First-principles data

RPA@r²SCAN run on Bi1 Sb1 Se4 (No. 12) (remark: doubtful: it includes the strain energy of another functional's geometry) finished: formation energy = -0.14 eV/atom
r²SCAN+rVV10 run on NiSe2 (nickel diselenide) (No. 164) finished: formation energy = -0.34 eV/atom [measured: NiSe2 (Pa-3): formation enthalpy = -115.5 kJ/mol, or -0.399 eV/atom (298.15 K, direct reaction calorimetry)]